Calculated properties

An O atom (bonded to 2 In, 1 Ga and 1 Zn at 1.98 to 2.16 Å) in amorphous InGaZnO₄ quenched at 3 K/ps (pristine, quenched model 1) was studied in r²SCAN (remark: such values missed their lab check; a learned potential made the glass), where its NQCC C_Q for ¹⁷O equals 1.27 MHz and its asymmetry parameter of the nuclear quadrupole interaction equals 0.75.